Simulation summary

Formula	System	Method	Remark	E_removal (neutral Si(OH) to infinite separation, unrelaxed) [eV]
Si(111), with one OH on each top Si atom	recoil ejection of Si(OH) from the surface, center-of-mass impulse on Si(OH) along the outward normal, with its Si atom 2.15 Å below the highest atom and 3 Si-Si bonds to the substrate, cell area 1.15 nm², T = 0 K	RPBE on r²SCAN geometries	the same calculation in r2SCAN missed its lab check on differences between elements' cohesive energies	5.17